Calculated properties

crystal & symmetry & method & cell volume per atom [Å³ per atom] \\
\hline
Ti4Ni4GeSi3 & Pm & MACE-MPA-0 (machine-learned potential) & 13.5 \\
CrNiO$_2$ & P3m1 & SevenNet-0 (machine-learned potential) & 9.7 \\